{"compound": "tetragonal AgCd2GaTe4", "space_group": "I-42m", "method": "HSE06+D3", "computed min. direct gap [eV]": 1.53, "theoretical density [g/cm^3]": 6.05, "energy relative to competing phases [meV per atom]": 7}
{"compound": "BiCu3Mg2O6", "space_group": "R-3c", "method": "HSE06", "computed min. direct gap [eV]": 1.09}